ensemble Monte Carlo (on r²SCAN's valleys corrected by HSE06) predicts that Ag₂Ga₂TeSe₃ in C2, No. 5 has an average electron transit velocity for the first 50 nm traveled in a 100 kV/cm field of 4.17 10⁷ cm/s and an electron drift velocity at 100 kV/cm of 0.56 10⁷ cm/s.